{"compound": "Au5Mo3", "space_group": "Pmm2, No. 25", "system": "at the lattice parameters of Mo3Pd5", "method": "WC", "density of states within about 0.2 eV of the Fermi level [states/eV per atom]": 0.578}
{"compound": "Sc5Cu4Al", "space_group": "P4/mmm", "system": "+3% uniaxial strain along [100]", "method": "r²SCAN+D3(BJ)-ATM", "density of states within about 0.2 eV of the Fermi level [states/eV per atom]": 0.656}
{"compound": "PdTe", "space_group": "P63mc, No. 186", "method": "r²SCAN-L", "density of states within about 0.2 eV of the Fermi level [states/eV per atom]": 0.894, "mean Fermi velocity [10⁵ m/s]": 5.087, "energy relative to the P63/mmc structure [meV/atom]": 204.2}
{"compound": "Sb2Al2NAs3", "space_group": "P-4m2", "method": "LDA", "density of states within about 0.2 eV of the Fermi level [states/eV per atom]": 0.420}